Computed values

compound & case & functional & remark & standard reduction potential on the SHE scale [V] \\
\hline
couple [MoOF(OH)3(H2O)]⁻(aq)/[MoF(OH)5]²⁻(aq) & - & PBE0-D3(BJ)/SMD//B3LYP-D4 with 12 explicit outer waters & the method's mean absolute error on like measurements is 0.19 V & -0.83 \\
single-electron reduction of the dication [Ce(SO4)(H2O)7]²⁺ to the monocation [Ce(SO4)(H2O)7]⁺ in aqueous solution & ligand, in any protonation state: sulfate & LC-ωPBE-D3(BJ)/SMD//B3LYP-D4 with no outer waters and a literature proton hydration energy & the same calculation in ωB97M-V/SMD missed its lab check; the method's mean absolute error on like measurements is 0.44 V & 2.65 \\
reduction half-reaction of [Cu(H2PO2)(H2O)5]⁺ in aqueous solution, [Cu(H2PO2)(H2O)5]⁺ + e⁻ → [Cu(H2PO2)(H2O)2] + 3 H2O & ligand, in any protonation state: hypophosphite & PBE0-D3(BJ)/SMD//B3LYP-D4 with no outer waters and a literature proton hydration energy & the same calculation in ωB97M-V/SMD missed its lab check; the method's mean absolute error on like measurements is 0.38 V & 0.42 \\
aqueous half-reaction [WO2F(OH)2(H2O)]⁻ + H⁺ + e⁻ ⇌ [WOF(OH)3]⁻ + H2O & - & r2SCAN-D4/SMD//B3LYP-D4 with 12 explicit outer waters & the method's mean absolute error on like measurements is 0.30 V & -0.98 \\
couple [WOCl(OH)3(H2O)]⁻(aq)/[WCl(OH)5]²⁻(aq) & - & r2SCAN-D4/SMD//B3LYP-D4 with 12 explicit outer waters & the method's mean absolute error on like measurements is 0.30 V & -1.50 \\
aqueous [Fe(CN)2(H2O)4]⁺/[Fe(CN)2(H2O)4] redox couple & ligand, in any protonation state: cyanide & PBE0-D3(BJ)/SMD//B3LYP-D4 with 12 explicit outer waters & the method's mean absolute error on like measurements is 0.19 V & 1.11 \\
the aqueous half-reaction [GeF(OH)4]⁻ + 2 H⁺ + 2 e⁻ ⇌ [GeF(OH)2]⁻ + 2 H2O & - & PBE0-D3(BJ)/SMD//B3LYP-D4 with no outer waters & the same calculation in ωB97M-V/SMD missed its lab check; the method's mean absolute error on like measurements is 0.38 V & -0.12 \\
aqueous half-reaction [Ce(C6H5O7)(H2O)5]⁺ + H2O + e⁻ ⇌ [Ce(C6H5O7)(H2O)6] & ligand, in any protonation state: citrate & r2SCAN-D4/SMD//B3LYP-D4 with 12 explicit outer waters & the method's mean absolute error on like measurements is 0.30 V; Ce's f orbital was held fixed, which can move it by several kJ/mol & 0.40 \\
aqueous half-reaction [TeOF3(OH)2]⁻ + 2 H⁺ + 2 e⁻ ⇌ [TeF3(OH)2]⁻ + H2O & - & DLPNO-CCSD(T)/CBS//B3LYP-D4 plus ωB97M-V/SMD solvation with no outer waters & the same calculation in ωB97M-V/SMD missed its lab check; the method's mean absolute error on like measurements is 0.29 V & 1.09 \\
aqueous [Co(C2O4)(H2O)4]⁺/[Co(C2O4)(H2O)4] redox couple & ligand, in any protonation state: oxalate & ωB97M-V/C-PCM//B3LYP-D4 with no outer waters and a literature proton hydration energy & the same calculation in ωB97M-V/SMD missed its lab check & 2.15 \\
aqueous half-reaction [TiF3(OH)(H2O)2] + H⁺ + e⁻ ⇌ [TiF3(H2O)3] & - & PBE0-D3(BJ)/SMD//B3LYP-D4 with no outer waters & the same calculation in ωB97M-V/SMD missed its lab check; the method's mean absolute error on like measurements is 0.38 V & -0.24 \\
the aqueous half-reaction [Ru(HO2)2(H2O)4]²⁺ + e⁻ ⇌ [Ru(HO2)2(H2O)4]⁺ & ligand, in any protonation state: peroxide & r2SCAN-D4/SMD//B3LYP-D4 with 12 explicit outer waters & the method's mean absolute error on like measurements is 0.30 V; a ligand is largely a radical, so the oxidation state is only formal & 0.62 \\
aqueous half-reaction [Cu(C2H6O2)(H2O)5]²⁺ + e⁻ ⇌ [Cu(C2H6O2)(H2O)2]⁺ + 3 H2O & ligand, in any protonation state: ethylene glycol & r2SCAN-D4/SMD//B3LYP-D4 with 12 explicit outer waters & the method's mean absolute error on like measurements is 0.30 V; a species often fell apart among outer waters & 0.13 \\
one-electron reduction of aqueous [WO2F(OH)(H2O)2] to [WOF(OH)3]⁻ and H2O & - & ωB97M-V/SMD//B3LYP-D4 with 12 explicit outer waters & the method's mean absolute error on like measurements is 0.19 V & -0.62 \\
aqueous half-reaction [WOF3(OH)(H2O)] + H⁺ + e⁻ ⇌ [WOF3(H2O)2] & - & ωB97M-V/SMD//B3LYP-D4 with 12 explicit outer waters & the method's mean absolute error on like measurements is 0.19 V & -0.22 \\
aqueous half-reaction [Ce(C2O4)(H2O)6]²⁺ + H2O + e⁻ ⇌ [Ce(C2O4)(H2O)7]⁺ & ligand, in any protonation state: oxalate & r2SCAN-D4/SMD//B3LYP-D4 with 12 explicit outer waters & the method's mean absolute error on like measurements is 0.30 V; Ce's f orbital was held fixed, which can move it by several kJ/mol & 0.73 \\
[TiF4(H2O)2]/[TiF4(H2O)2]⁻ couple in aqueous solution & - & LC-ωPBE-D3(BJ)/SMD//B3LYP-D4 with no outer waters and a literature proton hydration energy & the same calculation in ωB97M-V/SMD missed its lab check; the method's mean absolute error on like measurements is 0.44 V & -0.42 \\
cathodic reaction of [GeCl3(OH)2]⁻ with 2 H⁺ and 2 e⁻ to give [GeCl3]⁻ and 2 H2O in aqueous media & - & ωB97M-V/SMD//B3LYP-D4 with 12 explicit outer waters & the method's mean absolute error on like measurements is 0.19 V & -0.01 \\
half-cell reaction [Ni(NH3)5(H2O)]³⁺(aq) + e⁻ ⇌ [Ni(NH3)5(H2O)]²⁺(aq) & - & PBE0-D3(BJ)/SMD//B3LYP-D4 with 12 explicit outer waters & the method's mean absolute error on like measurements is 0.19 V & 1.63 \\
aqueous half-reaction [TeO2F4]²⁻ + 2 H⁺ + 2 e⁻ → [TeOF4]²⁻ + H2O & - & ωB97M-V/SMD//B3LYP-D4 with 12 explicit outer waters & the method's mean absolute error on like measurements is 0.19 V & 1.18 \\
aqueous half-reaction [As(C2O4)(OH)4]⁻ + 2 e⁻ ⇌ [AsO2(C2O4)]³⁻ + 2 H2O & ligand, in any protonation state: oxalate & r2SCAN-D4/SMD//B3LYP-D4 with 12 explicit outer waters & the method's mean absolute error on like measurements is 0.30 V & -0.19 \\
aqueous half-reaction [SnCl2(H2O)4]²⁺ + 2 e⁻ ⇌ [SnCl2(H2O)] + 3 H2O & - & r2SCAN-D4/SMD//B3LYP-D4 with 12 explicit outer waters & the method's mean absolute error on like measurements is 0.30 V & 0.18 \\